With r2SCAN+rVV10 shifted to the HSE06 gap, we obtain for ZnRe2O8 (P-3m1, #164) a n_∞ of 1.94, an ε_inf of 3.76, a refractive index at a wavelength of 589 nm of 1.98, an optical birefringence (λ → ∞) of 0.009, an optical anisotropy Δn (589 nm) of 0.009 and a V_d of 30.

Calculations on Pb4VO5(BO3) (P21/c, #14) with r2SCAN shifted to the HSE06 gap yield a n_∞ of 2.19, an ε_inf of 4.79, a refractive index at a wavelength of 589 nm of 2.27, an optical birefringence (λ → ∞) of 0.044, an optical anisotropy Δn (589 nm) of 0.056 and a V_d of 20.

With r2SCAN+rVV10 shifted to the HSE06 gap, we obtain for C9H24Cl2N2O (P-1, #2) a n_∞ of 1.57, an ε_inf of 2.48, a refractive index at a wavelength of 589 nm of 1.59, an optical birefringence (λ → ∞) of 0.012, an optical anisotropy Δn (589 nm) of 0.013 and a V_d of 62.

Calculations on Rb2CaGeBr6 (Fm-3m) with r2SCAN+rVV10 shifted to the HSE06 gap yield a n_∞ of 1.90, an ε_inf of 3.60, a refractive index at a wavelength of 589 nm of 1.97, a V_d of 18, a direct absorption onset at α = 1 μm⁻¹ of 4.06 eV and a theoretical absorption threshold measured from the band-gap energy of 0.01 eV.

Calculations on RhI3 (R-3, #148) with r2SCAN shifted to the HSE06 gap + SOC yield a n_∞ of 2.90, an ε_inf of 8.42, a refractive index at a wavelength of 589 nm of 3.96, an optical birefringence (λ → ∞) of 0.200, an optical anisotropy Δn (589 nm) of 0.402 and a direct absorption onset at α = 1 μm⁻¹ of 1.97 eV.

Calculations on RbZrS2F (P21/m, #11) with r2SCAN+rVV10 shifted to the HSE06 gap yield a n_∞ of 2.17, an ε_inf of 4.71, a refractive index at a wavelength of 589 nm of 2.33, an optical birefringence (λ → ∞) of 0.431, an optical anisotropy Δn (589 nm) of 0.620 and a direct absorption onset at α = 1 μm⁻¹ of 2.87 eV.

With r2SCAN shifted to the HSE06 gap + SOC, we obtain for CsNa2TlI4 (P2/m, #10) a n_∞ of 1.97, an ε_inf of 3.88, a refractive index at a wavelength of 589 nm of 2.06, an optical birefringence (λ → ∞) of 0.071, an optical anisotropy Δn (589 nm) of 0.091 and a V_d of 14.

With r2SCAN+rVV10 shifted to the HSE06 gap, we obtain for Ba6TeS5 (C2/m, #12) a n_∞ of 2.15, an ε_inf of 4.64, a refractive index at a wavelength of 589 nm of 2.27, an optical birefringence (λ → ∞) of 0.002, an optical anisotropy Δn (589 nm) of 0.003 and a V_d of 11.

Experiment gives Na6(PO4)2(H2O)1 (phase not stated) a refractive index of 1.525 (at 589 nm, along c). Calculations on Na6(PO4)2·H2O (C2/c, #15) with r2SCAN shifted to the HSE06 gap yield a n_∞ of 1.52, an ε_inf of 2.31, a refractive index at a wavelength of 589 nm of 1.53, an optical birefringence (λ → ∞) of 0.020, an optical anisotropy Δn (589 nm) of 0.020 and a V_d of 75.

With r2SCAN+rVV10 shifted to the HSE06 gap, we obtain for Ba2HoInSe5 (Cmc21, #36) a n_∞ of 2.47, an ε_inf of 6.11, a refractive index at a wavelength of 589 nm of 2.72, an optical birefringence (λ → ∞) of 0.065, an optical anisotropy Δn (589 nm) of 0.078 and a direct absorption onset at α = 1 μm⁻¹ of 2.18 eV.

In experiments on MgAl3SiO6(BO3) (Pnma), the size of the birefringence is 0.033 (grandidierite, at 589 nm). With r2SCAN shifted to the HSE06 gap, we obtain for grandidierite MgAl3SiO6(BO3) a n_∞ of 1.58, an ε_inf of 2.48, a refractive index at a wavelength of 589 nm of 1.59, an optical birefringence (λ → ∞) of 0.029, an optical anisotropy Δn (589 nm) of 0.030 and a V_d of 84.

Calculations on MgCd5P2Cl6 (P-3m1, #164) with r2SCAN+rVV10 shifted to the HSE06 gap yield a n_∞ of 2.10, an ε_inf of 4.40, a refractive index at a wavelength of 589 nm of 2.19, an optical birefringence (λ → ∞) of 0.067, an optical anisotropy Δn (589 nm) of 0.078 and a V_d of 17.

Calculations on Al2Se3 (P3m1, #156) with r2SCAN+rVV10 shifted to the HSE06 gap yield a n_∞ of 2.52, an ε_inf of 6.37, a refractive index at a wavelength of 589 nm of 2.67, an optical birefringence (λ → ∞) of 0.071, an optical anisotropy Δn (589 nm) of 0.105 and a direct absorption onset at α = 1 μm⁻¹ of 3.04 eV.

With r2SCAN shifted to the HSE06 gap, we obtain for K2Na2CeO4 (C2/m) a n_∞ of 1.77, an ε_inf of 3.14, a refractive index at a wavelength of 589 nm of 1.83, an optical birefringence (λ → ∞) of 0.131, an optical anisotropy Δn (589 nm) of 0.153 and a V_d of 18.

With r2SCAN+rVV10 shifted to the HSE06 gap, we obtain for Rb3Br2Cl (Immm) a n_∞ of 1.58, an ε_inf of 2.51, a refractive index at a wavelength of 589 nm of 1.60, an optical birefringence (λ → ∞) of 0.001, an optical anisotropy Δn (589 nm) of 0.001 and a V_d of 41.

With r2SCAN+rVV10 shifted to the HSE06 gap, we obtain for Cs2TaSBr5 (I4mm, #107) a n_∞ of 2.01, an ε_inf of 4.04, a refractive index at a wavelength of 589 nm of 2.11, an optical birefringence (λ → ∞) of 0.083, an optical anisotropy Δn (589 nm) of 0.100 and a V_d of 13.